Calculated properties

According to r2SCAN-D4/SMD//B3LYP-D4 with no outer waters, the aqueous conversion of [Mg(NO3)(OH)(H2O)4] (octahedral, singlet, ligand bound by 1 O) to [Mg(NO3)(OH)(H2O)3] (octahedral, singlet, ligand bound by 2 O) (balanced by liquid water; ligand, in any protonation state: nitrate) (remark: not checked against measurements) has a ΔG°(25 °C) of -1.5 kJ mol⁻¹.
According to HSE06 (partly with r2SCAN force constants) + T-matrix and Boltzmann transport, B in an interstitial position in wurtzite ZnO (charge state +3, free-carrier scattering neglected, defect concentration 1 × 10²⁰ cm⁻³, directionally averaged) (remark: the same calculation in r2SCAN missed its lab check on dopants that give free carriers; the defect's scattering is probably a little low; rough, as an atom is too loosely held to be harmonic) has a phonon thermal conductivity at 300 K including only the defect's force-constant perturbation and not its mass of 18.1 W/(m K).
At the r2SCAN on HSE06 geometries level, Zn on Ga's site next to a vacancy of Ga in wurtzite GaN (P63mc) (charge -1, spin 3/2, about C1 symmetry, nucleus: Zn with 4 N at 1.97 to 2.04 Å, part of the defect, 1.97 Å from the atom with the most spin) shows a CQ(⁶⁷Zn) of 10.6 MHz and a Voronoi spin population of the atom of 0.013 electrons.
At the r2SCAN molecular dynamics level, one impact of a neutral 50 eV Ne atom on fluorinated monoclinic HfO₂(1̄11) with 18.3 × 10¹⁴ F atoms/cm² (polar angle 0°, aim 0.1 Å from highest Hf, trajectory clearing F at 1.8 Å above the top by 0.54 Å and Hf at the top by 0.10 Å, T_slab = 0 K, depth origin at the host's highest atom, positive downward) (remark: one trajectory, not a mean) shows a potential energy change at 0.6 fs of 0.01 eV, a potential energy change at 3.6 fs of 0.23 eV, a potential energy change at 6.6 fs of 3.77 eV, a potential energy change at 10 fs of 19.84 eV, a potential energy change at 15.1 fs of 5.19 eV and a potential energy change at 20.7 fs of 12.50 eV.
At the GGA-PBEsol level, Co(112̄0) (P6₃/mmc) (slab t = 16.0 Å, (1×1) relaxed, layer spacing at cut d = 1.23 Å) shows a work function of 4.52 eV. As measured, Co (phase not stated) has a work function of 5 eV (typical literature value).
At the HSE06 level, an O vacancy near the interface of Al2O3 on Ga-terminated GaAs(001) (1.3 Å into the amorphous Al2O3 from interface 2, the lower cation-terminated (001) face of GaAs against Al2O3, at a site bonded to 2 Al + 1 Ga) (remark: one site in one model; this method missed its lab check) shows an A_iso(69Ga) of the atom with the highest spin population, q = +1 of 2697.3 MHz.
According to rev-vdW-DF2, solid Hf(C6H6NO)2(OiPr)2 (C6H6NO has SMILES Cc1cccc([O-])n1) (molecular crystal, space group P21/c, 8 formula units per primitive cell, hypothetical packing copied from the Ti analogue) (remark: this method missed its lab check on differences between like compounds; this functional's sublimation energies depend on the pseudopotentials) has a static sublimation energy without vibrational contributions of 133.8 kJ mol⁻¹, an enthalpy of sublimation at 298 K, estimated as the static sublimation energy minus 2RT of 128.8 kJ mol⁻¹, a rigid-molecule static sublimation energy (in-crystal molecular geometry) of 144.7 kJ mol⁻¹ and a molecular relaxation energy (gas-phase minimum minus isolated molecule at its crystal geometry) of -10.9 kJ mol⁻¹.
At the GGA-PBEsol level, layered hexagonal (held flat) Al₀.₇₅Sc₀.₂₅N with As on 8.33% of the anion sites (unstressed, disorder represented by a single Al₃₆Sc₁₂N₄₄As₄ quasirandom cell) (remark: not checked against measurements) shows a ΔE relative to wurtzite of 190.5 meV per formula unit.
At the HSE06 on r2SCAN geometries level, a Ga atom (neighbours O at 1.83, 1.89, 1.94 and 1.99 Å; nearest metal Ga at 2.91 Å; 1.65 Å from the defect) at an O vacancy (charge +1; the missing O was bonded to 3 Ga; nearest metals Ga at 1.6 Å, Ga at 1.8 Å, Ga at 2.1 Å, In at 3.1 Å and Ga at 3.6 Å) in In-Ga-O in the amorphous phase (In:Ga at. ratio 1:2) (remark: not checked against measurements; a learned potential made the glass; it may ionize in a larger cell; this method's Ga and In couplings were 30 to 70% too small in two measured radicals; the isotropic part lacks core polarization; this form is never the stable one in HSE06) shows an A_iso(⁶⁹Ga) of 773 MHz, a principal value of A(⁶⁹Ga) with the smallest magnitude of 733 MHz, a principal ⁶⁹Ga hyperfine coupling constant of intermediate magnitude of 739 MHz and a ⁶⁹Ga hyperfine principal value (largest in magnitude) of 847 MHz.
At the RPBE//rev-vdW-DF2 level, SiH₃N(CH₃)₂(ads) on TiSi₂(111) (C54 phase, Si-terminated, precovered with CH₃CH(CH₃)O at 4.4 × 10¹⁴ cm⁻²) (supercell area of 1.36 nm²) (remark: the same calculation in rev-vdW-DF2 missed its lab check on clean surfaces; the surface itself rearranges; the layer rearranges into a lower form than its reference; an adsorbed state may be short-lived; it may split as it lands; the search may have missed a lower arrangement of the layer; it binds differently on the clean surface) shows a change in adsorption energy relative to the clean surface (positive = weaker binding) of 0.16 eV.
At the PBEsol on rescaled r2SCAN geometries level, cleavage along the (211) plane of LiF (Fm3̄m) (cleaved between atomic layers 0.81 Å apart, each surface terminated by both Li and F) (remark: not checked against measurements; the clean faces are a reconstruction, which may need heat to form) shows an ideal work of separation to form two surfaces relaxed with (1×1) periodicity of 1.796 J m⁻².
At the rev-vdW-DF2 level, the band of the O-H stretch of OH bonded to Si and Y (one mode per cell) at the reacting site before the step Y-O-H* + HfCl4 → Y-O-HfCl3* + HCl (earlier: YCp3 binds at O-H and loses Cp as CpH, then H2O replaces the grafted group's Cp with OH, releasing CpH (twice)) on α-cristobalite SiO2(101) with 4.9 single silanols per nm² (1.6 nm² cell) (remark: such values missed their lab check in r2SCAN+rVV10; one OH had gained or lost an atom beforehand, which the equation doesn't show) shows a vibrational frequency in the harmonic approximation of 3702 1/cm.
According to HISS, a Ga dangling bond (backed by two As and one O) with added OH near the interface of Al2O3 on cation-terminated In0.5Ga0.5As(001) (0.3 Å into the In0.5Ga0.5As from interface 2, the lower cation-terminated (001) face of In0.5Ga0.5As against Al2O3) (remark: one site in one model; the site was built around H, so may be tight; a lower structure may be missing; the passivant also bonds to other atoms; not checked against measurements) has a passivation energy relative to molecular O₂ and H₂, EF at In₀.₅Ga₀.₅As mid-gap, negative when exothermic of -3.31 eV and a H₂O-based passivation reaction energy with 1/2 H₂ by-product (negative if exothermic), Fermi energy at mid-gap of In₀.₅Ga₀.₅As of -0.55 eV.
According to rev-vdW-DF2, an ordered monolayer of the phosphonic acid C11H26NO3P (R-PO(OH)2 → RPO3H* + H*, R = 11-aminoundecyl, H* on a surface anion) on uncoated rutile-phase SnO₂(110) (packing density 2.33 molecules/nm², 1 per supercell) (remark: not checked against measurements; sensitive to the slab's thickness; protons moved, so the layer isn't quite the equation's product) has a monolayer formation energy per molecule from the uncoated substrate and the vapor (negative values favorable) of -4.53 eV and a reaction energy per unit area relative to the uncoated surface and gas-phase molecules (negative = favorable) of -10.6 eV/nm².
According to r²SCAN, an O vacancy close to the o-HfO₂(100)/a-SiO₂ heterointerface (5.8 Å into the orthorhombic HfO2 from interface 1, total charge 0, reaction: among the atoms of the O vacancy + H2, a step that breaks Hf-H and forms Hf-H and Hf-H) (remark: one path at one site in one model; a more direct path may be much lower; a doubtful saddle; no saddle lies above both ends; not checked against measurements) has a saddle-point energy relative to the neutral site and H₂ at infinite separation of -0.47 eV.
According to HSE06 on r2SCAN geometries, an O atom (bonded to 2 Ga and 1 Zn at 1.83 to 1.93 Å) in Ga-Zn-O in the amorphous phase (Ga:Zn at. ratio 5:1) (no defects, quench #4) (remark: such values missed their lab check; a learned potential made the glass) has a ¹⁷O C_Q of 4.97 MHz.
At the HSE06 (relaxed in HSE06) level, O-site vacancy in 2:1 Sn:Zn amorphous oxide (cation atomic ratio) (site mean, EF set to the CBM, μ = ½E(O₂)) (remark: a learned potential made the glass; not checked against measurements) shows an E^f (q = +2) of 2.52 eV.
According to r2SCAN on HSE06 geometries, a complex of Ta at the Zr position and Y at the Zr position in monoclinic ZrO₂ (charge +1, spin 1/2, about C1 symmetry, nucleus: O with 2 Zr at 2.17 to 2.19 Å and 1 Y at 2.36 Å, with the most spin) (remark: in a test radical the isotropic part was over 25% off the all-electron value) has a ¹⁷O A_iso of -80.0 MHz and a ¹⁷O anisotropic hfi parameter (A∥ − a)/2 of -103 MHz.
At the HSE06 (partly with r2SCAN force constants) + T-matrix and Boltzmann transport level, Mn at the C position in 4H-carborundum (4H, C k site, charge state +1, 2 unpaired electrons, off-site Mn (interstitial–vacancy-like), free-carrier scattering neglected, directionally averaged) (remark: the same calculation in r2SCAN missed its lab check on dopants that give free carriers; the defect's scattering is probably a little low; leaves out scattering by the defect's spin or reorientation; rough, as it's largely extrapolated to long waves; from a small supercell, whose images affect the defect strongly) shows a κL at 300 K with 1 × 10²¹ defects/cm³ of 63.2 W/(m K).
At the r2SCAN on HSE06 geometries level, a complex of Ca at the Al position and H in an interstitial position in α-Al₂O₃ (R3̄c) (charge +2, spin 1, about C1 symmetry, nucleus: O with 4 Al at 1.87 to 2.19 Å and 1 O at 2.15 Å, with the most spin) (remark: in a test radical the isotropic part was over 25% off the all-electron value) shows a ¹⁷O A_iso of -39.6 MHz and a ¹⁷O anisotropic hfi parameter (A∥ − a)/2 of -39.5 MHz.
According to LAK ΔSCF on r2SCAN geometries, a Zn atom (with a share of the trapped electrons; neighbours O at 2.03, 2.03 and 2.10 Å; nearest metal Ga at 2.49 Å; 1.74 Å from the defect) at an O vacancy holding one H (charge -1; as H on metal; the missing O was bonded to 1 Ga and 2 Zn; nearest metals Ga at 1.6 Å, Zn at 1.7 Å, Zn at 2.3 Å, Zn at 3.1 Å and Zn at 3.2 Å) in amorphous In-Ga-Zn oxide (In:Ga:Zn = 1:1:4) (remark: not checked against measurements; a learned potential made the glass; metals trap two of the electrons, and in HSE06 such forms are almost never as stable as charge +1; without the cell's charged background, about 0.2 eV higher per unit of positive charge) has a XPS chemical shift ΔEb of the Zn 2p level relative to its mean in the defect-free film of -0.04 eV.
According to HSE06, an oxygen divacancy in zircon (ZrSiO₄) (charge +1, spin 1/2, about C2v symmetry, nucleus: O with 1 Si at 1.65 Å and 2 Zr at 2.12 to 2.25 Å, 3.85 Å from the atom with the most spin, mean of 2 alike) has a ¹⁷O A_iso of -0.83 MHz, a ¹⁷O anisotropic hfi parameter (A∥ − a)/2 of -1.40 MHz, a Voronoi spin population of the atom of 0.032 electrons and a p-orbital spin population in the atom's PAW sphere of 0.001 electrons.
According to HSE06, interstitial H near the interface of non-crystalline SiO₂ on β-Ga₂O₃(2̄01) (depth of 5.9 Å in amorphous SiO₂ from interface 2, 1 O neighbor(s) in charge state +1, 1 Si neighbor(s) in charge state -1) (remark: one site in one model) has a total spin moment in charge state 0 of 1 μ_B, a q_IAO(H), charge state 0 of 0.01 e and a peak single-atom spin from Hirshfeld population analysis, on H, in the 0 charge state of 0.84 μ_B.
At the harmonic transition-state theory on RPBE//rev-vdW-DF2 level, the reaction AlI3* → AlI2* + I* on Al/Ni-terminated NiAl(110) precovered with 3.0 Me-amd per nm² (1.64 nm² cell, Me-amd: N,N'-dimethylacetamidinate) (remark: any barrier to entering the layer is left out; no saddle, as the path falls straight to the products; may be too fast, as any rise to the separated fragments isn't counted) shows a decadic logarithm of the reactive sticking coefficient at 300 °C in the absence of blocking by the layer of -33.3.